Computed values

monoclinic (P21/c) Hf0.5Zr0.5O2 with Be on 9.38% of the cation sites and compensating vacancies on 4.69% of the O sites (stress-free, one quasi-random Zr15Hf14Be3O61 cell) was studied in DFT-LDA, where its average low-frequency dielectric constant at constant strain equals 16.9, its minimum principal value of the static relative permittivity tensor at fixed strain equals 14.8, its intermediate principal static dielectric constant at constant strain equals 17.4 and its highest principal static k value at fixed strain equals 18.4. Within RPBE on rescaled r²SCAN geometries, F at a vacancy trap site in copper (Cu) (space group Fm-3m) (vacancy creation plus F insertion beside 12 Cu, HF dissociating to supply F and give off H2) (remark: not checked against measurements; it has a very soft mode at the vacancy, so its vibrations are rough) is found to have a heat of solution with the ZPE correction calculated in r2SCAN of 2.11 eV. An O atom (bonded to 2 In and 1 Ga; to 1 In and 2 Ga without the defect; 1.82 Å from the defect) at interstitial H (charge -1; as a hydroxyl; nearest metals Zn at 2.6 Å, In at 2.7 Å, In at 2.8 Å, In at 3.0 Å and Ga at 3.2 Å) in amorphous In-Ga-Zn oxide (In:Ga:Zn = 2:2:1) was studied in r2SCAN meta-GGA (remark: not checked against measurements; a learned potential made the glass; metals trap two of the electrons, and in HSE06 such forms are almost never as stable as charge +1; includes a lasting rearrangement of the glass; without the cell's charged background, about 0.2 eV higher per unit of positive charge; with the core hole its sign may differ), where its initial-state ΔBE(O 1s) vs. the O mean in the defect-free film equals -0.66 eV and its initial-state O 1s core-level shift (CLS) from the same atom's binding energy in the pristine structure equals -0.52 eV. An O atom (bonded to 3 In at 2.09 to 2.15 Å) in amorphous In-Ga-Zn oxide (In:Ga:Zn = 2:1:1) (defect-free, quenched sample 5) was studied in r2SCAN meta-GGA (remark: such values missed their lab check; a learned potential made the glass), where its ¹⁷O C_Q equals 4.42 MHz and its EFG asymmetry parameter η equals 0.21. The reaction O-H* + HfCl4 → O-HfCl3* + HCl (first ligand exchange) on mixed OH- and H-terminated Ge(100)-(2×1), one of each on every dimer, OH all on one side of the dimer row (periodic surface cell, 1.28 nm²) was studied in RPBE//r²SCAN+rVV10 (remark: r2SCAN+rVV10 missed its lab check on barriers), where its energy barrier measured from the adsorbed state equals 0.78 eV, its TS energy vs. separated reactants equals 0.65 eV, its backward barrier from the adsorbed products equals 0.20 eV and its effective energy barrier including the desorption step (largest climb from any state to any later state) equals 0.78 eV. The etch step (*O)3Ti(OH) + HF(g) + H2O(g) → (*O)3TiF + H2O(g) + H2O(g) (HF replacing OH, with H2O as the proton's relay; Ti in place of the reacting Si atom) on single-silanol-terminated (101) surface of α-cristobalite SiO2 with a hydroxyl density of 4.9 nm⁻² (supercell cross-section 1.63 nm²) was studied in rev-vdW-DF2//r²SCAN+rVV10 (remark: r2SCAN+rVV10 missed its lab check on barriers; a barrierless path may exist; a higher saddle may lie on the way; the saddle covers only a later part of the step), where its forward barrier from the starting geometry of the path equals 0.08 eV, its ETS (relative to separated reactants) equals -1.49 eV and its overall Ea (max. rise from any state to a later one, incl. desorption) equals 1.29 eV. Within r2SCAN meta-GGA, Ti at the Σ11 (113) symmetric tilt boundary about [1-10] in fcc Rh (occupying Rh lattice sites, 2.78 solutes per nm²) is found to have a shortest Ti–Rh interatomic distance of 2.46 Å, a QTAIM (Bader) atomic charge of the Ti solute of 1.54 e and an additional expansion perpendicular to the boundary plane vs. the clean boundary of 0.01 Å. Within r²SCAN + transition-state theory with a kT/h prefactor, a Ga DB (Sb_2O back-bonded) near Al2O3/GaSb(001) with Ga termination (0.2 Å into the GaSb from interface 1, the upper cation-terminated (001) face of GaSb against Al2O3, total charge 0, reaction: Ga• + H2 → Ga-H + H) (remark: one path at one site in one model; the released atom ends up bonded, not free; the products have a lower arrangement; not checked against measurements) is found to have a common logarithm of the zero-point-corrected back-reaction rate in s⁻¹ at 125 °C of 3.8 and a common logarithm of the zero-point-corrected back-reaction rate in s⁻¹ at 400 °C of 7.8.